[PBEsol] InGaNSb (space group P3m1) (remark: doubtful): mean Fermi speed = 3.924 10⁵ m/s
[PBEsol] ordered Zr0.5Ti0.5N (space group P-6m2) (remark: doubtful): mean Fermi speed = 4.463 10⁵ m/s
[LDA] manganese monoselenide (space group Fm-3m): mean Fermi speed = 5.418 10⁵ m/s, spin polarization near the Fermi level = -35.07 %, maximum atom-resolved spin moment = 3.526 Bohr magnetons
[WC] titanium disulphide (space group P-3m1): mean Fermi speed = 3.467 10⁵ m/s